Computed values

According to HSE06+TS (on r²SCAN+D4's structures), Sb₂Si₃O₉ [P6₃/m, No. 176] (scheme: MBD-FI, parts: layers) has a HSE06 exfoliation energy E_exf with TS dispersion correction of 40.09 meV/Å².